Computed values

At the r²SCAN+rVV10 level, one CO2 molecule in reduced-density amorphous SiO₂ (most stable site in a single supercell, center 3.04 Å from the nearest unperturbed host atom, shortest guest–host distance d(O–O) = 2.95 Å, static) (remark: the glass is a bond-switching model) shows a highest harmonic normal-mode frequency of the gas species with the glass network fixed of 2410 cm-1, a harmonic wavenumber ν̃ of the 2nd highest guest mode in a rigid glass matrix of 1350 cm-1, a rigid-host harmonic frequency ω of guest mode 3 (in descending order of frequency) of 650 cm-1, a harmonic vibrational frequency of the guest's 4th highest mode with the glass atoms frozen of 640 cm-1, a harmonic vibrational frequency of the guest's 5th highest mode with the glass atoms frozen of 120 cm-1 and a harmonic vibrational frequency of the guest's 6th highest mode with the glass atoms frozen of 90 cm-1.